Calculated properties

With r2SCAN with a full core hole, we obtain for an O atom (neighbours In at 2.07 Å (which has 5 O), In at 2.13 Å (5 O), In at 2.13 Å (5 O), In at 2.22 Å (5 O)) in a-InZnO (In:Zn = 5:1) (defect-free, quenched sample 7, 1 eV broadening, energy scale calibrated to ZnO's measured peak) (remark: not checked against measurements; a learned potential made the glass) a X-ray absorption cross-section σ at O K-edge peak 1 of 3 of 1.05 Mb, an O K-edge XAS peak cross-section (peak 2 of 3) of 0.70 Mb and an O K-edge XAS peak height (absolute cross section, 3rd of 3 peaks) of 0.79 Mb.